Calculated properties

1. bare (110)-oriented molybdenum surface, surface Mo atom (bonded to H and 10 Mo, and to C of the adsorbate; level with the adsorbate-free surface's top heavy atom; one of 2 alike) beside the adsorbed product of the step Pt(MeCp)Me3 → Pt(MeCp)Me2* + Me*, adsorbed at an areal density of 0.89/nm²: r²SCAN+rVV10 (remark: the product may have lower forms) Mo–H bond length 2.14 angstrom, smallest bonded Mo–Mo distance 2.65 angstrom, maximum bond distance r_max(Mo–Mo) 3.18 angstrom, d(Mo–C_ads) 2.39 angstrom